Compound; System; Functional; Remark; Result
OH-terminated α-cristobalite SiO2(101) with 4.9 single Si-OH groups per nm²; "band of the bend of CH bonded to two C and Hf (the 6th highest in wavenumber of 6 such; 3 modes per cell) at the reacting site before the step O-Hf(C5H5)(NMe2)(OH)* + H2O → O-Hf(C5H5)(OH)2* + HNMe2 (earlier: HfCp(NMe2)3 binds at O-H and loses NMe2 as HNMe2, then H2O replaces the grafted group's NMe2 with OH, releasing HNMe2), A_cell = 1.6 nm²"; rev-vdW-DF2; such values missed their lab check in r2SCAN+rVV10; harmonic freq. (intensity-weighted avg.) 794 cm⁻¹
Ge (germanium); complex formed by a substitutional As impurity and a substitutional B impurity (As_Ge–B_Ge), at the measured lattice, charge 0, C3v symmetry, local vibrational mode: the highest of 2, 2-fold degenerate; PBEsol; -; harmonic wavenumber for a supercell of 64 lattice sites with single-k-point sampling 546 cm⁻¹
β-Si3N4(0001) with 6.0 NH2/nm² and 6.0 NH/nm²; band of the N-H stretch of weakly hydrogen-bonded NH bonded to two Si (one mode per cell) at the reacting site after the step N-H* + Ru(EtCp)(dmpd) → N-Ru(EtCp)* + Hdmpd (dmpd = 2,4-dimethylpentadienyl), A_cell = 1.5 nm²; PBEsol; "such values missed their lab check in r2SCAN+rVV10; the product may have lower forms"; harmonic vibrational frequency 3208 cm⁻¹
(OH + H)/Si(100)-(2×1) with one pair on every dimer and all pairs oriented alike along the row; band of the Si-O stretch of OH bonded to Si (one mode per cell) at the reacting site after the step O-H* + O-MoO2Cl* → (O)2MoO2* + HCl (earlier: MoO2Cl2 binds at O-H and loses Cl as HCl), A_cell = 1.2 nm²; PBEsol; the product may have lower forms; harmonic vibrational frequency 779 cm⁻¹
bare Ru(0001); "band of the rock of CH3 bonded to three Ru (the higher in wavenumber of 2 such; one mode per cell) at the reacting site after the step AlMe2(OiPr) → AlMe(OiPr)* + Me*, 1.0 nm² cell"; PBEsol; "such values missed their lab check in r2SCAN+rVV10; the product may have lower forms"; harmonic vibrational frequency 480 cm⁻¹
bare monoclinic HfO2(-111); "band of the torsion of CH3 bonded to N (mixed with the skeletal bend at N bonded to two C and Hf; the 2nd highest in wavenumber of 3 such; one mode per cell) at the reacting site after the step SiMe2(NMe2)2 → SiMe2(NMe2)* + NMe2*, 1.3 nm² cell"; r²SCAN+rVV10; "such values missed their lab check in r2SCAN+rVV10; the product may have lower forms"; "harmonic vibrational frequency 339 cm⁻¹; harmonic wavenumber after deuteration (H → D) 291 cm⁻¹"
sapphire (aluminum oxide); complex formed by a C-for-Al substitution and a Ga-for-Al substitution (C_Al–Ga_Al), charge +3, C1 symmetry, local vibrational mode: the 2nd highest of 3; RPBE at r²SCAN's lattice; its lab check passed, but had no case like this; harmonic frequency 1359 cm⁻¹
bare Mo(110); "band of the rock of CH3 bonded to N (mixed with the antisymmetric N-C stretch of CH3 bonded to N; the 4th highest in wavenumber of 4 such; one mode per cell) at the reacting site before the step NMe2* → MeN=CH2* + H* (earlier: NMe2 is adsorbed alone), 1.1 nm² cell"; r²SCAN+rVV10; such values missed their lab check in r2SCAN+rVV10; "harmonic vibrational frequency 1022 cm⁻¹; harmonic wavenumber after deuteration (H → D) 795 cm⁻¹"